Simulation summary

Task: estimate the r2SCAN with spin–orbit coupling result for tetragonal Sr₃SnSe₄ (space group P4/mmm, no. 123) (remark: The undoped crystal's own electrons and holes change the coefficient by 10 μV/K or more up to 10¹⁸ per cm³ at 900 K, and the second set's often at heavier doping and lower temperature too. Those values hang on the gap, and on giving electrons and holes the same relaxation time. r2SCAN usually makes a gap too narrow. HSE06 gives these bands a gap of 0.96 eV).
Answer: undoped conductivity over relaxation time (600 K) 0.0075 ×10¹⁸ per Ω m s and undoped conductivity over relaxation time (900 K) 0.13 ×10¹⁸ per Ω m s